According to r2SCAN, orthorhombic BaSrPdO3 (#44) has a static dielectric constant ε0 of 16.8.

According to r²SCAN and r²SCAN+rVV10, rhombohedral CdCl2 (cadmium chloride) (#166) has a static dielectric constant ε0 of 6.4.